Cl-covered Si(001)-2×1, strained by −1.5% in its plane, reaction SiH4(g) + Cl* → H* + SiH3Cl(g) (exchange with a surface group; the two bonds swap partners) at a surface Si atom, 2.29 nm² cell | ωB97M-V//r2SCAN+rVV10 (remark: not checked against measurements) | activation barrier (from the adsorbed state): 1.71 eV | transition-state energy (relative to the separated reactants): 1.56 eV | reverse barrier (from the adsorbed products): 1.54 eV
α-cristobalite SiO2(101) with 4.9 single silanols per nm², reaction O-AlMe(OiPr)* + H → O-AlMe(OCMe2)* + H2 (hydrogen abstraction by a radical; following O-H* + AlMe2(OiPr) → O-AlMe(OiPr)* + CH4; the grafted Al is bonded to one O and one OH of the surface), 1.63 nm² cell | HSE06-D3(BJ)//r2SCAN+rVV10 (remark: not checked against measurements) | activation barrier (from the adsorbed state): 0.01 eV | transition-state energy (relative to the separated reactants): 0.08 eV | reverse barrier (from the adsorbed products): 0.54 eV | overall barrier (largest rise from any state to a later one, desorption included): 0.08 eV
clean (111) facet of Cu, reaction SiH4 → SiH3* + H*, simulation cell cross-section 0.88 nm² | RPBE//r2SCAN+rVV10 (remark: r2SCAN+rVV10 missed its lab check on barriers; the saddle may be that of another motion) | activation barrier (from the adsorbed state): 0.03 eV | transition-state energy (relative to the separated reactants): 0.47 eV | largest barrier from a minimum on the path itself: 0.10 eV
bare Ru(0001), reaction MoOF4 → MoOF3* + F*, 1.01 nm² cell | RPBE//r2SCAN+rVV10 (remark: r2SCAN+rVV10 missed its lab check on barriers; a higher saddle may lie on the way; the adsorbed molecule has a nearly broken bond) | activation barrier (from the adsorbed state): 0.16 eV
hydrogen-terminated 4H-SiC(11-20) surface, reaction SiH3(g) + H* → SiH4(g) (abstraction by a radical) at a surface Si atom, periodic surface cell, 1.07 nm² | rev-vdW-DF2//r2SCAN+rVV10 (remark: r2SCAN+rVV10 missed its lab check on barriers; a barrierless path may exist) | activation barrier (from the adsorbed state): 0.11 eV | transition-state energy (relative to the separated reactants): -0.10 eV | reverse barrier (from the adsorbed products): 0.21 eV | overall barrier (largest rise from any state to a later one, desorption included): 0.18 eV
TiN(100) (clean surface), reaction GaMe3 → GaMe2* + Me* (GaMe3 = trimethylgallium), simulation cell cross-section 1.16 nm² | RPBE//r2SCAN+rVV10 (remark: r2SCAN+rVV10 missed its lab check on barriers; the saddle may be that of another motion) | activation barrier (from the adsorbed state): 1.27 eV | transition-state energy (relative to the separated reactants): 1.39 eV
a-Al₂SiO₅, reaction Al-O + H2O → Al-OH + H-O of one molecule with one Al-O bond, single representative site, r(Al–O) = 1.87 Å, 5 O on the attacked Al, 4 Al on the leaving O, angles to the bond 84°/123°/138° | r2SCAN+rVV10 (remark: barely checked against measurements; a learned potential made the glass; other bonds change too; probably about 0.2 eV too low, to judge by coupled cluster on molecules; the search is unsure in glasses with a metal; the highest of 2 saddles; includes the molecule's move from another atom, where it may react more easily) | activation barrier (from the molecule's lowest state beside the bond): 2.17 eV
clean Ge(001)-2×1, reaction PH3(g) → PH2* + H* (dissociative adsorption; PH2 goes to the Si atom and H to the Ge atom) at the two atoms of one dimer (bare Ge and bare Si), 2.56 nm² cell | r2SCAN+rVV10 (remark: this method missed its lab check on barriers) | activation barrier (from the adsorbed state): 0.80 eV | transition-state energy (relative to the separated reactants): -0.44 eV | reverse barrier: 1.43 eV
bare monoclinic HfO2(-111), reaction Hf(NMe2)4 → Hf(NMe2)3* + NMe2* (dissociative adsorption), 1.31 nm² cell | rev-vdW-DF2//r2SCAN+rVV10 (remark: r2SCAN+rVV10 missed its lab check on barriers; a higher saddle may lie on the way; other bonds change too; the saddle covers only a later part of the step) | activation barrier (from the adsorbed state): 1.05 eV | transition-state energy (relative to the separated reactants): -2.11 eV | reverse barrier: 0.34 eV
amorphous Si₃N₄ with 4.3×10¹⁴ cm⁻² NH₂ and 4.3×10¹⁴ cm⁻² NH, reaction NH2* + PhSH → SPh* + NH3 (PhSH = benzenethiol), simulation cell cross-section 1.16 nm² | HSE06-D3(BJ)//r2SCAN+rVV10 (remark: r2SCAN+rVV10 missed its lab check on barriers; a lower path may exist; its edge-sharing tetrahedra may be unusually reactive; one patch of a glass that a learned potential made; the slab has a lower form) | activation barrier (from the adsorbed state): 0.98 eV | transition-state energy (relative to the separated reactants): 0.01 eV
amorphous InGaZnO₄ with 6.9 OH/nm², reaction O-SnMe3* + H2O → O-SnMe2(OH)* + CH4 (co-reactant's ligand exchange; following O-H* + SnMe4 → O-SnMe3* + CH4; the grafted Sn is bonded to one O of the surface), periodic surface cell, 1.16 nm² | ωB97M-V//r2SCAN+rVV10 (remark: r2SCAN+rVV10 missed its lab check on barriers; a lower path may exist; one patch of a glass that a learned potential made) | activation barrier (from the adsorbed state): 1.84 eV | transition-state energy (relative to the separated reactants): 1.05 eV | reverse barrier (from the adsorbed products): 2.00 eV | overall barrier (largest rise from any state to a later one, desorption included): 1.84 eV
amorphous Al2O3 with 7.2 OH per nm², carrying the product of MoF6 → MoF5* + F* (with one of the surface's O pulled off it and onto the Mo in the product's settled form, so that the unit has no bond to the surface), reaction MoOF5* + H2 → MoHOF4* + HF, simulation cell cross-section 1.11 nm² | ωB97M-V//r2SCAN+rVV10 (remark: not checked against measurements; one patch of a glass that a learned potential made; the precursor's own reaction is doubtful; the slab has a lower form) | activation barrier (from the adsorbed state): 1.75 eV | transition-state energy (relative to the separated reactants): 1.63 eV | reaction energy (from the separated reactants to the adsorbed products): 0.39 eV | reaction energy (from the separated reactants to the separated products): 0.78 eV | desorption energy of the gaseous product: 0.38 eV
clean AlN (10-10), reaction Sc (adatom) + Al (top layer) → Sc (top layer) + Al (adatom) (an adatom's exchange into the top layer), periodic surface cell, 1.23 nm² | RPBE//r2SCAN+rVV10 (remark: not checked against measurements) | activation barrier: 1.54 eV | reverse barrier: 1.88 eV
Ge(001)-2×1, otherwise covered with H, at +1.5% in-plane strain, reaction Cl* + H* → HCl(g) (recombinative desorption; both atoms leave one Ge atom) with both atoms from the first of two neighbouring top atoms that aren't dimerised (GeH-Cl and GeH-H), periodic surface cell, 2.64 nm² | ωB97M-V//r2SCAN+rVV10 (remark: r2SCAN+rVV10 missed its lab check on barriers) | activation barrier: 2.23 eV | reverse barrier (from the adsorbed products): 0.78 eV
AlN(0001) with a mixed 3:1 NH₂:NH₃ termination, one group on every top Al atom, reaction N-H* + HfCp2Cl2 → N-Hf(C5H5)Cl2* + CpH (with that N pulled off the surface, so that the unit has no bond to the surface; HfCp2Cl2 = dichlorobis(cyclopentadienyl)hafnium), simulation cell cross-section 1.00 nm² | r2SCAN+rVV10 (remark: this method missed its lab check on barriers; a higher saddle may lie on the way; a lower path may exist; the polar slab has an unscreened field) | activation barrier (from the adsorbed state): 3.09 eV | transition-state energy (relative to the separated reactants): 2.33 eV